compound  space group  system  functional  remark  net magnetic moment μ [Bohr magnetons per atom]  observed
Ruddlesden-Popper Sr3Mn2O7  -  -  DFT-r2SCAN  -  0.5  -
VO  R-3m  +1% uniaxial strain along [0001], other dimensions held  PBE+U  -  0.0  -
vanadium diselenide  -  2D slab  DFT-PBEsol  doubtful  0.2  -
cubic WMn  Pm-3m, cubic  -  DFT (LDA)  not the ground state; doubtful  0.1  -
hexagonal FeNbAs2Cl2  P-6m2, hexagonal  +1% biaxial strain in the (0001) plane  vdW-DF-cx  -  0.1  -
monoclinic CoNiO2  P2/m, monoclinic  -  DFT (LDA)  -  0.0  -
rhombohedral TiVO3  R-3, rhombohedral  +2% biaxial strain in the (0001) plane  DFT-PBE  not the ground state  0.3  -
monoclinic Cr3MnSe4  P2/m, monoclinic  +3.6% uniaxial strain along [100], other dimensions held  DFT-r2SCAN  -  0.1  -
trigonal iron(II) bromide  P-3m1, trigonal  on the lattice of FeCl2  rev-vdW-DF2  -  1.3  -
TiHf2NbO8  P2  -  vdW-DF-cx  -  0.1  -
tetragonal BaMnPSb  I4/mmm, tetragonal  -  DFT-PBEsol  -  0.0  -
FeCoPd  P3m1  +2% uniaxial strain along [0001]  RPBE  -  1.6  -
monoclinic HfVO4  P2_1, monoclinic  spins ferromagnetic  LDA+U  -  0.2  -
CrNbSe2O10  P4  -  DFT-PBE  -  0.1  -
Cu4CoPtNi2  P4/mmm  -  WC  -  0.3  -
monoclinic Sr3VSn2O9  C2/c, monoclinic  -  PBE+U  -  0.1  -
cubic BaCo3Ru4O12  Im-3, cubic  -  PBE+U  -  0.1  -
CrGaS2Cl2  -  2D slab  DFT-HSE06  -  0.5  -
orthorhombic RuAg  Cmmm, orthorhombic  -  LAK  -  0.8  -
Ta3NbCo8  R3m  spins alternating (11-20) planes  DFT-PBEsol  doubtful  0.0  -
bcc iron  -  +4.5% biaxial strain in the (111) plane  revPBE  -  2.2  unstrained Fe (Im-3m): saturation moment per atom = 2.22 μB (ground state)
monoclinic MnTlOF3  P2_1, monoclinic  -  DFT-r2SCAN  -  0.0  -
cubic manganese ferrite  F-43m, cubic  -  DFT-HSE06  -  1.4  MnFe2O4 (spinel, Fd-3m): saturation moment per atom = 0.714 μB
cubic SrVO3  Pm-3m, cubic  spins ferromagnetic  DFT (LDA)  doubtful  0.0  -